With r2SCAN meta-GGA, we obtain for a (1 0 0) slab of Ti4Cr2InSn [#115] a surface energy σ of 1.66 J/m².

Calculations on a (10-13) slab of vanadium(III) nitride [#194] with r2SCAN meta-GGA yield a surface energy σ of 2.87 J/m².